Simulation summary

Q³ α-cristobalite SiO2(101) surface (4.9 SiOH nm⁻²), band of the Si-O stretch of OH bonded to Si (mixed with the motion of the slab's own bonds; one mode per cell) at the reacting site before the step O-HfCl3* + H2 → O-HfHCl2* + HCl (earlier: HfCl4 binds at O-H and loses Cl as HCl), 1.6 nm² per periodic cell by rev-vdW-DF2 => mean internuclear distance r of the bonds taking part in the stretch 1.647 Å